First-principles data

scheelite-type CaWO4, Sn_{Ca}, x_Sn = 25% | r2SCANh | computed largest gap near EF: 3.745 eV | computed gap between the highest occupied and lowest unoccupied levels: 3.745 eV
SnGeSe3 in P21/c, sheet, 2 layers | HISS | computed E_gap: 1.92 eV
GdCuCd in No. 189 | r2SCAN meta-GGA | electronic density of states near the Fermi level (within about 0.2 eV): 0.685 states/eV per atom | electron spin polarization in an energy window around EF: 17.21 % | maximum atom-resolved spin moment: 7.256 μB
PtAuB2 in No. 22 | DFT-LDA | volume per atom: 13.6 Å^3/atom
ordered Cd0.75Zn0.25Te in No. 26 | DFT (PBEsol) | volume per atom: 32.5 Å^3/atom
alpha-Si3N4 in P31c, Se substituting for Si (site 1 of 2), 1 in 12 | r2SCAN meta-GGA | ΔE_sub: 8.36 eV
MgTl2MnF6 in No. 225, Cl_{F}, substitution level 1/18 | HSE06 hybrid DFT | ΔE_sub: 2.56 eV
Ca2NiAuN in P4/mmm, neutral Au-on-Ni antisite, 30-atom cell, from the pure elements | DFT-LDA (remark: doubtful: it includes the strain energy of another functional's geometry) | defect formation enthalpy ΔHf: 0.72 eV
WRuCoSi3 in No. 25 | r2SCAN meta-GGA | electronic density of states near the Fermi level (within about 0.4 eV): 0.398 states/eV per atom
ZrTa2Si2(100) surface in No. 127, d_slab = 10.3 Å | r2SCAN meta-GGA | electronic density of states near the Fermi level (within about 0.2 eV): 0.652 states/eV per atom
ScAlGa2Nb4O16 in No. 1 | HSE06 hybrid DFT | computed E_gap: 4.72 eV
CaCuAs in No. 109, As_{Cu}^{×}, 30-atom cell, μi = μi(pure element) | DFT-LDA (remark: doubtful: it includes the strain energy of another functional's geometry) | defect formation enthalpy ΔHf: 0.19 eV